Calculations on the reaction cyclo[CH2CH2CH2CH2CH2]* → cyclo[CH2CH2CH2CH2CH]* + H* on Mo(110) with harmonic transition-state theory on RPBE//rev-vdW-DF2 (remark: the reactant is unbound in this method, so this means little) yield a log10 k_f(200 °C) in s⁻¹ of 3.6, a log10 k_f(300 °C) in s⁻¹ of 5.0 and a log10 k_f(400 °C) in s⁻¹ of 6.0.
Calculations on the reaction cyclo[C(C)CCHCHCH]* → CCHCHCHCC* on Ru(0001) with harmonic transition-state theory on RPBE//rev-vdW-DF2 yield a log10 k_f(200 °C) in s⁻¹ of 9.3, a log10 k_f(300 °C) in s⁻¹ of 10.2, a log10 k_f(400 °C) in s⁻¹ of 10.8 and a log10 k_r (s⁻¹) for the reverse reaction at 300 °C of 5.7.